First-principles data

## MoSi2 (I4/mmm), ideal stoichiometry
PBEsol + transition-state theory with r2SCAN vibrations results
remark: the same calculation in r2SCAN missed its lab check on diffusion in compounds; may not be converged with the cell's size; a lower path may exist
activation energy for net-transport (non-tracer) diffusion of Si in the basal plane at 300 °C: 2.95 eV
log10[D_Si (cm² s⁻¹)] for net mass transport, not tracer diffusion, at 100 °C, ⊥ c: -40.7
log10[D_Si (cm² s⁻¹)] for net mass transport, not tracer diffusion, at 300 °C, ⊥ c: -26.9
log10[D_Si (cm² s⁻¹)] for net mass transport, not tracer diffusion, at 400 °C, ⊥ c: -23.0